Computed values

DFT-PBEsol gives anti-Ruddlesden-Popper Ca4Sb2O an elastic modulus C33 of 94.96 GPa, an elastic modulus C44 of 28.15 GPa, a Poisson's ratio from the Hill-averaged bulk and shear moduli of 0.231, an aggregate compressional wave velocity VP of 5.005 km s⁻¹, an isotropic aggregate VS of 2.958 km s⁻¹ and a θD from the mean sound velocity of 334.1 K. DFT-r2SCAN predicts that K2TaNbO6 in R3m, no. 160 has an elastic modulus C33 of 264.8 GPa, an elastic modulus C44 of 36.81 GPa, a Poisson's ratio from the Hill-averaged bulk and shear moduli of 0.350, an aggregate compressional wave velocity VP of 6.051 km s⁻¹, an isotropic aggregate VS of 2.910 km s⁻¹ and a θD from the mean sound velocity of 415.6 K. DFT-PBEsol predicts that NbTi5C6 in P-3m1, no. 164 has an elastic modulus C33 of 505.9 GPa, an elastic modulus C44 of 203.7 GPa, a Poisson's ratio from the Hill-averaged bulk and shear moduli of 0.213, an aggregate compressional wave velocity VP of 9.840 km s⁻¹, an isotropic aggregate VS of 5.942 km s⁻¹ and a θD from the mean sound velocity of 904.9 K. DFT-PBEsol predicts that Ag4TiS4 in I-42m, no. 121 has an elastic modulus C33 of 55.76 GPa, an elastic modulus C44 of 7.57 GPa, a highest Γ-point phonon frequency of the simulation cell of 387.1 cm-1, a Poisson's ratio from the Hill-averaged bulk and shear moduli of 0.381, an aggregate compressional wave velocity VP of 3.779 km s⁻¹ and an isotropic aggregate VS of 1.655 km s⁻¹.